La3Rh2PtSn3 (P31m, no. 157), neutral tin on the rhodium site, 27 atoms per supercell, pure elements as reference by DFT (r2SCAN) -> E_form 0.9 eV
Ge3PO4F3 (P1), neutral O vacancy (site 2 of 4), 33-atom cell, from the pure elements by PBEsol+D3(BJ) (remark: doubtful: it includes the strain energy of another functional's geometry) -> E_form 4.1 eV
MnO2 (Pnnm, no. 58), neutral oxygen vacancy, supercell size: 24 atoms, chemical potential limit: O-rich by DFT (PBEsol) -> E_form 3.1 eV
CdAs2 (P4_12_12, no. 92), neutral interstitial hydrogen, supercell size: 24 atoms, chemical potential limit: As-rich by DFT (r2SCAN) (remark: doubtful) -> E_form 1.4 eV
Ga7P2As2Sb3 (Cm, no. 8), neutral gallium on the antimony site (site 2 of 3), 28 atoms per supercell, pure elements as reference by DFT (LDA) (remark: doubtful: it includes the strain energy of another functional's geometry) -> E_form 1.0 eV
AuAl7 (Fm-3m, no. 225), neutral interstitial carbon, supercell size: 64 atoms, chemical potential limit: Au-rich by r2SCAN-L (remark: doubtful: it includes the strain energy of another functional's geometry) -> E_form 0.9 eV
YMnGe (Pnma, no. 62), neutral germanium vacancy, 24 atoms per supercell, pure elements as reference by PET-OMat-S (machine-learned potential) -> E_form 3.1 eV
Ti2SiMoC4 (P3m1, no. 156), neutral titanium on the molybdenum site (site 2 of 2), 48 atoms per supercell, pure elements as reference by hybrid DFT (HSE06) (remark: doubtful: it includes the strain energy of another functional's geometry) -> E_form -1.8 eV
Ta3Au (P4/mmm, no. 123), neutral tantalum on the gold site, supercell size: 32 atoms, chemical potential limit: Ta-rich by AM05 (remark: doubtful: it includes the strain energy of another functional's geometry) -> E_form -0.1 eV
RbNaTa2O6 (P4/mmm), neutral H interstitial, 30-atom cell, from the pure elements by SevenNet-0 (machine-learned potential) -> E_form 0.6 eV
Ti4C3O (Cmmm), neutral O vacancy, 32-atom cell, from the pure elements by r2SCAN+D3(BJ) -> E_form 5.3 eV
CaSn2Bi2 (Cmcm, no. 63), neutral tin vacancy (site 1 of 2), 30 atoms per supercell, pure elements as reference by MS-B86bl (remark: doubtful: it includes the strain energy of another functional's geometry) -> E_form 0.8 eV